Relaxed structures from a DFT study of N on O's site near the interface of amorphous HfO2 on amorphous InGa3Zn2O8

They can include metastable forms and reference structures, such as a clean host or a free molecule. Learned potentials proposed many of the starting structures, and made any amorphous part.

A periodic cell (Ga60Hf80In20NO319Zn40, charge +2, net moment 1 μB), relaxed in HSE06:
520
Lattice="11 11 0 -11 11 0 0 0 25.96" pbc="T T T"
O -4.702 8.367 0.005
O 6.327 8.35 0
Ga 0.855 4.835 0.22
Ga 0.859 15.86 0.155
O 0.608 1.322 0.392
O 0.611 12.314 0.384
Ga -9.199 9.333 0.553
Ga 1.817 9.324 0.577
O 4.498 5.74 0.74
O -6.711 10.979 0.652
O 4.292 10.985 0.669
O 4.506 16.739 0.704
O 0.597 18.967 0.733
O 0.606 7.967 0.788
O -7.548 8.457 0.898
O 3.472 8.458 0.926
O -0.753 16.836 0.908
O -0.744 5.817 0.968
Zn -6.257 12.884 0.994
Zn 4.745 12.899 0.987
In -1.28 2.439 1.11
In -1.282 13.428 1.084
O -3.323 9.952 1.336
O 7.688 9.962 1.308
O 1.825 5.488 1.702
O -3.821 5.864 1.71
Zn -3.74 11.85 1.709
Zn 7.263 11.851 1.708
O 1.812 16.491 1.657
O -3.804 16.864 1.673
Zn -3.925 7.961 1.799
Zn 7.088 7.964 1.797
In 9.753 9.838 1.846
In -1.245 9.83 1.859
O -10.02 10.329 1.922
O 1.004 10.334 1.938
Ga -6.512 9.766 2.086
Ga 4.5 9.776 2.108
Ga -9.624 12.283 2.135
Ga 1.38 12.275 2.135
O -4.797 13.616 2.14
O 6.202 13.617 2.136
Zn -5.287 15.582 2.085
Zn 5.703 15.58 2.087
O -7.871 13.014 2.177
O 3.131 13.017 2.173
Ga 0.487 17.761 2.235
Ga 0.506 6.758 2.283
O -1.946 7.79 2.332
O -1.937 18.807 2.325
O 0.568 3.022 2.394
O 0.57 14.006 2.386
In 3.442 17.764 2.436
Ga -2.109 5.593 2.538
In 3.457 6.767 2.469
O -1.676 11.866 2.478
O 9.313 11.867 2.486
O -2.123 14.712 2.531
Ga -2.108 16.59 2.516
O -2.127 3.714 2.557
Zn 2.627 3.83 2.708
Zn 2.608 14.837 2.682
O -5.798 8.072 2.851
O 5.222 8.077 2.868
O -5.255 11.047 2.987
O 5.764 11.053 2.998
O 1.682 18.845 3.123
O 1.706 7.85 3.155
O 4.233 4.914 3.372
O -7.7 10.161 3.435
O 4.213 15.918 3.35
O 3.323 10.172 3.465
O -0.423 16.771 3.519
O -0.415 5.781 3.564
Zn -3.454 13.853 3.618
Zn 7.53 13.86 3.631
Ga -9.527 9.649 3.715
Ga 1.494 9.655 3.731
Zn -6.982 11.991 3.697
Zn 4.034 12.015 3.699
Ga 0.17 4.063 3.897
Ga 0.161 15.057 3.873
O -0.725 9.649 3.998
O -0.72 20.66 3.992
O 1.159 11.741 4.064
O -9.846 11.753 4.057
O -2.829 6.057 4.286
O -2.839 17.075 4.252
In -1.959 7.953 4.487
Ga -4.266 10.643 4.458
Ga 6.741 10.662 4.483
In -0.923 11.801 4.507
In 10.073 11.808 4.51
O 1.89 15.275 4.548
In -1.952 18.965 4.474
O 1.904 4.258 4.571
Ga -5.569 7.873 4.697
Ga 5.449 7.891 4.716
O -3.915 8.878 4.656
O 7.098 8.896 4.675
O 3.46 6.901 4.884
O -2.987 11.958 4.931
O 3.46 17.907 4.86
O -0.753 2.967 5.046
O 8.013 11.982 4.952
O -0.759 13.964 5.026
O -4.397 14.581 5.077
O 6.579 14.581 5.087
Ga 3.45 16.061 5.143
Ga 3.462 5.06 5.155
O -7.32 12.941 5.273
O 3.681 12.946 5.283
Ga -3.794 5.2 5.549
Ga -3.787 16.211 5.521
O 1.608 9.313 5.586
O 1.604 20.318 5.567
O -5.111 6.447 5.714
O 5.893 6.448 5.715
O -5.126 11.226 5.973
O 5.875 11.237 5.995
In 1.9 12.223 6.008
In -9.111 12.26 6.008
Ga 2.755 8.035 6.124
Zn -5.926 13.892 6.137
Ga 2.754 19.042 6.098
Zn 5.057 13.905 6.174
O -6.437 8.704 6.315
O 4.57 8.698 6.336
O -1.282 7.9 6.445
O -1.263 18.908 6.424
O -0.199 0.345 6.549
O -0.197 11.33 6.549
Zn -0.008 9.328 6.662
Zn 0.006 20.339 6.665
Ga -0.562 3.406 6.814
O 4.09 4.521 6.816
Ga -3.544 12.08 6.755
Ga 7.449 12.114 6.779
Ga -0.536 14.401 6.79
O 4.061 15.541 6.819
Ga -6.275 10.383 7.097
Ga 4.735 10.382 7.118
O -3.043 16.208 7.229
O 1.045 2.646 7.321
O -3.066 5.197 7.268
O -0.476 5.15 7.308
O 1.06 13.63 7.297
O -0.459 16.144 7.287
Zn 5.66 7.24 7.416
Zn -5.335 7.259 7.403
O -7.981 11.025 7.378
O 3.02 11.002 7.389
O -4.672 13.315 7.548
O -1.912 2.334 7.593
Ga -1.89 6.619 7.612
O -1.892 13.316 7.551
O 6.32 13.335 7.58
Ga -1.881 17.637 7.593
O 2.039 7.446 7.708
O 2.041 18.465 7.685
O -2.682 10.763 7.798
O 8.311 10.778 7.804
O -3.599 7.66 8.238
O 7.405 7.663 8.213
Ga -1.069 11.646 8.207
Ga 9.93 11.649 8.208
Zn 0.927 16.932 8.233
Zn 0.909 5.922 8.271
O -5.223 10.4 8.591
O 5.772 10.407 8.617
In -3.287 14.609 8.598
In -3.318 3.627 8.687
Ga 4.259 4.676 8.727
O 0.377 9.839 8.658
Ga 4.214 15.696 8.743
O 0.394 20.867 8.653
Ga 7.437 9.424 8.841
O 4.54 6.642 8.886
O -6.451 6.698 8.876
Ga -3.56 9.424 8.857
Ga 2.187 10.335 8.894
Ga -8.807 10.386 8.897
Zn 1.769 2.702 9.024
Zn 1.814 13.644 8.985
O 3.786 13.9 9.149
O -0.827 6.925 9.211
Zn -5.46 12.503 9.159
Zn 5.472 12.562 9.194
O -7.228 13.918 9.153
O -0.796 17.947 9.169
Ga 2.838 7.398 9.446
Ga 2.857 18.433 9.408
O -4.943 15.635 9.512
O 6.003 15.666 9.542
O 2.39 16.496 9.545
O 2.332 5.507 9.609
O -7.548 9.22 9.566
O 3.453 9.176 9.566
Ga -0.309 8.71 9.996
O -9.018 11.824 9.98
O 1.966 11.778 9.967
O 9.924 12.022 10.046
O -3.741 13.016 10.035
Ga -0.269 19.741 10.005
O 8.942 9.34 10.12
O -1.06 12.015 10.05
O 7.168 13.098 10.119
In 6.312 6.631 10.2
In -4.688 6.656 10.185
O -2.074 9.364 10.151
O -2.049 15.15 10.331
O -2.157 4.191 10.464
O -4.593 8.847 10.491
O 6.404 8.828 10.471
O 1.309 7.896 10.596
Ga -1.439 16.889 10.603
O 1.351 18.867 10.568
Ga -1.459 5.891 10.68
Ga -6.145 9.907 10.669
Ga 4.851 9.902 10.661
O 1.176 14.168 10.729
O 1.097 3.182 10.764
O -6.122 11.729 10.764
O 4.819 11.721 10.777
Ga -2.667 11.877 11.014
Ga 8.313 11.962 10.985
Zn 0.52 11.431 11.145
In -7.622 13.052 11.148
O -2.853 17.844 11.145
Zn 0.519 0.546 11.167
O -2.866 6.883 11.181
In 3.313 13.029 11.198
Ga 1.876 15.864 11.315
Ga 1.822 4.854 11.382
Zn -3.607 14.452 11.427
Ga 7.932 8.832 11.642
Zn 7.267 14.51 11.61
O 0.02 16.364 11.568
O 3.507 4.064 11.72
O -0.029 5.374 11.689
Ga -3.072 8.804 11.7
O 3.519 15.046 11.696
O 0.142 20.685 11.806
O -5.907 6.654 11.876
O 5.066 6.693 11.869
O 0.063 9.649 11.893
In -0.655 14.12 11.899
In -0.68 3.155 12.066
O -3.308 10.67 12.244
O 7.675 10.723 12.174
O -6.531 9.402 12.379
O 4.457 9.394 12.372
Ga 1.106 8.096 12.484
O -2.629 13.051 12.499
O 8.431 13.109 12.495
Ga 1.172 19.097 12.451
Ga 4.669 5.109 12.587
Ga 4.722 16.05 12.556
O 2.098 6.402 12.818
O 0.018 12.33 12.819
N -4.673 15.19 12.791
O 2.085 17.335 12.791
O 0.131 1.338 12.932
O 2.806 12.021 12.931
O -8.045 12.112 12.935
O 6.174 15.048 13.027
Zn -5.361 8.069 13.159
Zn 5.649 8.102 13.168
O 1.278 3.818 13.345
O 7.551 8.277 13.313
O -0.413 18.497 13.278
O -0.439 7.455 13.397
O -3.452 8.249 13.39
Zn 10.41 10.448 13.437
O 1.192 14.73 13.369
Zn -0.608 10.508 13.502
O -1.431 15.275 13.518
Zn -7.597 10.296 13.591
Zn 3.416 10.285 13.611
Hf 0.172 16.566 13.696
O -1.312 4.245 13.787
Hf 0.225 5.58 13.853
Hf 7.46 11.854 14.049
O -4.238 15.212 14.03
O 2.132 19.625 14.037
Hf 1.756 2.108 14.126
O 2.034 8.692 14.073
Hf -3.569 11.821 14.097
Hf 1.56 12.969 14.14
O 4.28 5.298 14.402
O 4.195 16.196 14.384
Zn -2.074 7.519 14.508
Zn -2.053 18.692 14.46
Hf 3.129 7.005 14.695
O 8.892 10.695 14.693
Hf 3.107 17.899 14.711
O -2.035 10.782 14.785
O 5.807 12.984 14.809
O -6.089 7.853 14.945
O 4.905 7.952 14.967
O -5.313 12.938 14.951
O 0.57 11.004 15.106
Hf 5.609 14.955 15.103
O 0.315 21.486 15.146
O -4.821 10.501 15.217
O 6.153 10.59 15.247
O 1.633 5.754 15.339
O 8.598 13.141 15.305
O -2.5 13.183 15.332
Hf -2.315 15.215 15.346
O 1.439 16.783 15.328
O -1.199 16.994 15.283
O -7.94 10.798 15.436
O 3.263 10.58 15.52
O 3.166 13.395 15.478
O -7.844 13.914 15.509
Hf -5.869 14.814 15.471
O -3.785 5.015 15.623
O -0.955 5.961 15.606
O 0.692 1.922 15.837
Hf -1.936 4.121 15.765
O 0.504 13.397 15.908
O 7.943 7.995 16.114
Hf 9.988 11.794 16.096
O -2.985 7.879 16.169
Hf 1.521 9.515 16.162
Hf 4.696 11.83 16.188
Hf -1.023 12.014 16.172
Hf 1.574 20.395 16.173
Hf -4.816 8.726 16.347
Hf -6.265 11.56 16.305
O -3.972 15.826 16.311
Hf 6.133 8.895 16.388
O 2.656 7.739 16.59
O 2.762 18.713 16.568
O -0.032 8.135 16.718
O -0.12 18.959 16.788
Hf 0.166 16.966 16.882
O -0.054 4.038 16.959
Hf 0.62 6.202 17.035
O -1.077 15.26 17
O 5.305 14.95 17.093
Hf 1.874 2.976 17.221
Hf 2.053 13.833 17.158
O -6.06 15.092 17.401
O -6.201 9.791 17.466
O -0.904 10.438 17.474
O -5.487 7.22 17.618
O 5.352 7.309 17.621
O 9.981 10.353 17.557
O -2.559 4.273 17.698
O 4.825 9.867 17.732
O -4.982 12.23 17.735
O 6.071 12.214 17.66
Hf -4.145 5.613 17.828
Hf -1.894 8.541 17.777
O 1.729 15.661 17.846
Hf -1.95 19.486 17.778
O -1.419 1.829 17.869
O -8.851 10.053 17.907
O 2.145 10.054 17.929
O -7.522 12.721 17.859
O 3.585 12.748 17.927
O 2.098 4.857 18.002
O 7.361 9.592 18.01
O -3.599 9.662 17.984
O -1.502 12.832 17.993
Hf -4.534 16.732 18.019
Hf -7.354 8.083 18.412
Hf 3.581 8.193 18.432
O 1.061 12.766 18.551
O -2.845 17.696 18.599
O 1.056 1.786 18.669
O -2.759 6.851 18.684
Hf 5.363 13.812 18.839
Hf -0.931 3.645 18.866
O -0.265 5.771 18.869
Hf -0.692 14.53 18.931
O -0.229 16.722 18.915
O 1.64 7.567 19.047
Hf -5.797 13.759 18.959
O 1.702 18.618 19.144
Hf 6.473 10.965 19.288
Hf -0.86 11.368 19.293
Hf 10.108 11.462 19.266
Hf -4.459 11.023 19.361
Hf -8.334 11.447 19.353
Hf 2.75 11.432 19.385
O 6.119 15.739 19.434
O 3.761 17.251 19.467
O -0.885 8.504 19.565
O -4.912 15.654 19.63
O -0.992 19.29 19.584
O 3.823 6.444 19.66
Hf 1.751 16.671 19.848
Hf 1.762 5.66 19.903
O -4.069 13.079 19.916
O 6.987 13.087 19.856
O -2.202 15.35 19.897
O -7.404 9.433 19.991
O -6.366 11.946 20.03
O 4.703 11.912 20.029
O 3.338 9.457 20.111
O -10.221 10.677 20.135
O 8.411 10.783 20.141
O -2.144 4.515 20.219
O -2.563 10.817 20.184
O 0.846 10.772 20.213
O 0.712 3.939 20.318
Hf -1.552 6.474 20.433
O 4.222 14.401 20.421
O 0.801 14.875 20.358
Hf -1.609 17.356 20.369
O -1.131 2.1 20.484
O -1.001 13.023 20.498
O -6.944 14.428 20.488
Hf 0.916 8.767 20.592
Hf 0.771 19.702 20.591
O 6.174 9.72 20.967
O -4.768 9.819 21.029
O 2.427 12.576 21.129
Hf 4.708 16.304 21.13
O -8.676 12.545 21.171
Hf 4.638 5.302 21.252
O 0.372 6.791 21.281
O -2.911 7.682 21.335
Hf 7.652 14.284 21.329
Hf -3.394 14.364 21.328
O 0.323 17.699 21.297
O -2.917 18.603 21.34
Hf 0.562 2.356 21.548
Hf 0.634 13.252 21.591
O 2.657 16.632 21.669
O 2.602 5.593 21.752
Hf -6.579 9.061 21.842
Hf 8.115 9.574 21.828
O -5.706 7.179 21.911
Hf 4.391 9.04 21.906
Hf -2.835 9.611 21.876
O -4.398 4.895 21.973
O 5.278 7.164 22.028
O -0.674 9.487 21.977
Hf 4.252 13.006 22.028
O 2.279 19.436 22.045
O -0.754 20.457 21.957
Hf -6.84 13.003 22.074
O -4.489 15.876 22.079
O 2.299 8.417 22.153
O -2.012 16.379 22.231
O -1.906 5.645 22.427
O -6.79 10.96 22.538
O 4.244 10.957 22.546
O -4.823 13.187 22.519
O 6.246 13.152 22.526
Hf -3.764 6.649 22.922
O -6.849 14.972 22.948
O 4.208 14.977 22.873
Hf -3.803 17.624 22.919
O -2.3 2.824 22.99
O -2.35 13.77 22.961
Hf 1.655 17.766 23.043
Hf 1.62 6.751 23.109
O 0.395 0.947 23.247
O 0.468 3.498 23.159
O 0.461 14.449 23.157
O 0.481 11.91 23.259
O -3.758 8.673 23.516
O 7.228 8.653 23.503
O 8.666 10.725 23.5
O -2.278 10.721 23.551
Hf -0.286 10.141 23.815
Hf -0.337 21.159 23.769
Hf -1.374 4.412 23.928
Hf -1.382 15.359 23.881
O 0.337 19.201 23.928
O 0.31 8.181 23.981
O -6.731 8.901 24.001
O 4.294 8.921 24.036
O -7.86 12.689 24.045
O 3.168 12.706 24.037
O -5.204 5.969 24.44
O 3.114 6.367 24.409
Hf -3.927 13.176 24.405
Hf 7.105 13.198 24.431
O 3.113 17.353 24.371
O 0.311 5.782 24.541
O 5.805 5.959 24.495
O 0.315 16.777 24.458
Hf -7.096 10.83 24.564
Hf 3.921 10.857 24.578
O -2.413 17.395 24.55
Hf 1.242 2.182 24.684
O -2.476 6.483 24.691
O -4.929 11.279 24.669
O 6.072 11.298 24.697
Hf 1.269 13.189 24.697
Hf 4.12 4.482 24.836
Hf 4.138 15.484 24.767
O -9.1 10.275 24.957
O 1.917 10.258 24.973
O -2.987 3.914 25.108
Hf 7.493 9.944 25.15
O -2.966 14.868 25.099
Hf -3.496 9.953 25.176
Hf -0.812 7.345 25.433
Hf -6.361 7.452 25.355
Hf 4.648 7.451 25.38
O -5.603 13.993 25.407
O 5.404 14.003 25.392
Hf -0.793 18.343 25.354
O 2.316 3.812 25.504
O -0.331 14.49 25.533
O 2.329 14.831 25.464
O -1.395 20.373 25.508
O -0.339 3.489 25.55
O -1.374 9.39 25.571
Zn -3.808 5.496 25.807
Zn -3.757 16.467 25.781
O -2.813 12.245 25.892
O 8.213 12.27 25.894
